| formula | symmetry | theory | real part ε_1 of the complex permittivity for 633 nm light | imaginary relative permittivity (2nk) at 633 nm |
|---|---|---|---|---|
| Ti4CuGa | Cmmm | r2SCAN meta-GGA | -0.24 | 26 |
| Cu1 Ge2 Ir1 Y1 | I4̄m2, No. 119 | r2SCAN meta-GGA | 0.53 | 10 |
| Al1 C2 Ge1 Zr4 | P6̄m2, No. 187 | r2SCAN meta-GGA | 1.9 | 15 |
| Ca3 Mg9 Zn2 | Immm, No. 71 | r2SCAN meta-GGA | -17 | 10 |
| Ni1 P1 Ti1 | Pnma, No. 62 | r2SCAN meta-GGA | 6.1 | 21 |
| As1 Ba1 Sc1 | P4/nmm, No. 129 | r2SCAN+rVV10 | 5.2 | 4.5 |
| In2 N1 Rh6 | Fm3̄m, No. 225 | r2SCAN meta-GGA | -7.0 | 22 |
| Mn1 Sb2 Sr1 | P4/nmm, No. 129 | r2SCAN+rVV10 | 3.3 | 7.5 |
| Cr3 Ni1 V4 | Pmmm, No. 47 | r2SCAN meta-GGA | 12 | 24 |
| RuRh3Zn2 | P4/mmm | r2SCAN meta-GGA | -14 | 31 |
| In1 Rh4 Sn1 Zn2 | P4/mmm, No. 123 | r2SCAN meta-GGA | 2.8 | 21 |
| In3 Sr2 Zn2 | Cmcm, No. 63 | r2SCAN meta-GGA | -2.5 | 23 |
| Cu3 Sc1 Te4 | P4̄3m, No. 215 | r2SCAN+rVV10 | 4.0 | 1.5 |
| Al1 Pd2 Zn1 | P4/mmm, No. 123 | r2SCAN meta-GGA | -9.2 | 3.6 |
| Ca1 In2 Pt1 | Cmcm, No. 63 | r2SCAN meta-GGA | -2.6 | 16 |
| CaY2ScS4 | P2/m | r2SCAN meta-GGA | -4.1 | 1.7 |
| fcc niobium dihydride | - | r2SCAN meta-GGA | -0.46 | 14 |
| Mg7Ga | P-6m2 | r2SCAN meta-GGA | -35 | 15 |
| Au1 Ba2 Ga4 Pd3 | P4̄m2, No. 115 | r2SCAN meta-GGA | -12 | 13 |
| Mg5 Pd1 Pt4 | P4/mmm, No. 123 | r2SCAN meta-GGA | -10 | 15 |
| Ge1 La2 N1 Sr1 | P4/mmm, No. 123 | r2SCAN+rVV10 | 7.6 | 12 |
| Hf2NbSn | P4/mmm | r2SCAN meta-GGA | 4.9 | 18 |
| Pt2 Si2 Y3 | Cmcm, No. 63 | r2SCAN meta-GGA | 2.6 | 19 |
| Cu3 Pt5 | Cmmm, No. 65 | r2SCAN meta-GGA | -17 | 20 |
| HfTcSn | I4/mmm | r2SCAN meta-GGA | 13 | 19 |
| Ge1 H1 La1 Mg1 | P4/nmm, No. 129 | r2SCAN meta-GGA | 15 | 23 |
| Sc2MgAu4In | R-3m | r2SCAN meta-GGA | -6.2 | 11 |
| B4 Ni1 Rh4 Y2 | Fmmm, No. 69 | r2SCAN meta-GGA | -0.14 | 20 |
| Cu1 Y2 Zn7 | P4̄m2, No. 115 | r2SCAN meta-GGA | -11 | 6.9 |
| Ca2MgZn5 | Cmcm | r2SCAN meta-GGA | -14 | 11 |
| Mg2Au3Zn4 | C2/m | r2SCAN meta-GGA | -22 | 25 |
| Ag2 Ca1 Mg3 | P6₃/mmc, No. 194 | r2SCAN meta-GGA | -17 | 13 |